amorphous Al2O3 with 7.2 OH per nm², reaction O-[C4H12NSi]* + MoCl5 → O-MoCl4* + [C4H12NSi]Cl at a full inhibitor layer of bis(dimethylamino)dimethylsilane (bound by SiMe2(NMe2)2 + H* → SiC4H12N* + C2H7N; 1.8 per nm²), less one molecule per cell,, 1.11 nm² cell, gas at 10 Pa
functional: transition-state theory on HSE06-D3(BJ)//r²SCAN+rVV10
remark: not checked against measurements; an unconfirmed saddle; one patch of a glass that a learned potential made; other bonds change too; the slab has a lower form; with estimated vibrations
lg(k/s⁻¹) for the reaction starting from the adsorbed state, 400 °C: 6.5

gaseous RuCp⁻, quintet, anion of: (cyclopentadienyl)ruthenium
functional: ωB97X-D3(BJ)
remark: a ground state's spin is unsure
stockholder (Hirshfeld) charge on Ru: -0.36 e
Hirshfeld charge on the Cp ligand: -0.64 e
unpaired spin population on ruthenium from Hirshfeld analysis: 3.64
Hirshfeld spin population ρ_s(Cp): 0.36